Computed values

PbGeSiS₆ in P2
functional: SevenNet-l3i5 (machine-learned potential)
ΔE_f: -0.13 eV/atom

lead tin titanium oxide Pb₃SnTi₂O₉ in P4/mmm
functional: SevenNet-l3i5 (machine-learned potential)
ΔE_f: -1.97 eV/atom

ZnSc₂GeO₆ in I4/m
functional: MACE-MPA-0 (machine-learned potential)
ΔE_f: -2.36 eV/atom

PdIr3GeSi in Pmma
functional: DFT-PBEsol
remark: doubtful: it includes the strain energy of another functional's geometry
ΔE_f: -0.23 eV/atom